Calculated properties

r2SCAN+rVV10 run on AcSi in Cmcm finished: volume per atom = 28.4 A^3/atom